Compound  Case  Functional  d_C-Sb (new bond, final state) [Å]  d_Br-In (new bond, final state) [Å]
clean InSb(110)  reaction CBr4(g) → CBr3* + Br* (dissociative adsorption; CBr3 goes to the Sb atom and Br to the In atom) at two bonded surface atoms (bare In and bare Sb), 1.80 nm² cell  r2SCAN+rVV10  2.25  2.54